First-principles data

formula	space group	functional	cell volume per atom [Å3/atom]
monoclinic SrCaNi	P2_1/m, #11	r2SCAN+rVV10	33.3
monoclinic AuBiSb2	C2/m, #12	r2SCAN+rVV10	26.8